Calculated properties

HfAuGa (P-6m2)
functional: r²SCAN
shear modulus G: 71 GPa
Young's modulus E: 182 GPa